trigonal Pt2Pd3Ge2Si3 (P3m1) (at a pressure of 5 GPa) was studied in r²SCAN, where its volume equals 16.3 Å^3/atom.